Computed values

We ran r²SCAN+U on orthorhombic MgZnV4O10 (Amm2) (absolute temperature 300 K) and found that its κL,a is 3.5 W m⁻¹ K⁻¹, its lattice thermal conductivity along the b axis is 5.5 W m⁻¹ K⁻¹ and its c-axis phonon thermal conductivity kph is 3.1 W m⁻¹ K⁻¹.
When triclinic Cu2Mg7O9 (P-1) (absolute temperature 300 K) is calculated with r2SCAN, the κL is 12 W m⁻¹ K⁻¹, the kL (no isotope scattering) is 12 W m⁻¹ K⁻¹, the κph with boundary scattering for 100 nm grains is 7.7 W m⁻¹ K⁻¹, the lattice thermal diffusivity is 3.5 mm²/s, the CV is 3.37 MJ/(m³ K) and the heat-capacity-weighted phonon–phonon linewidth in per cent of frequency is 1.3.